formula & functional & remark & DC dielectric constant \\
\hline
melt-quenched amorphous 76ZrO$_2$-17Ta$_2$O$_5$-7HfO$_2$ (mol%) & DFT-r2SCAN & a learned potential made the glass & 22.356 \\
melt-quenched amorphous Ge$_{37}$Si$_{18}$Se$_{45}$ & DFT-r2SCAN & a learned potential made the glass & 13.551 \\